Computed values

formula, symmetry, functional, shear modulus [GPa], Young's modulus [GPa]
Sc3GeS2, "Immm, No. 71", r2SCAN, 66, 160